Simulation summary

compound; space group; case; theory; remark; result
Al7InN8; Cm, #8; chlorine in an interstitial position, atomically ordered alloy; DFT-r2SCAN; -; "net atomic charge of Cl from Bader analysis, defect charge state +1 -0.35 e; net atomic charge of Cl from Bader analysis, defect charge state 0 -0.83 e; net atomic charge of Cl from Bader analysis, defect charge state -1 -1.00 e"
alpha-quartz GeO2; P3121; Cl on O's site; DFT-r2SCAN; this charge state isn't settled; "net atomic charge of Cl from Bader analysis, defect charge state +1 -0.53 e; net atomic charge of Cl from Bader analysis, defect charge state -1 -0.64 e"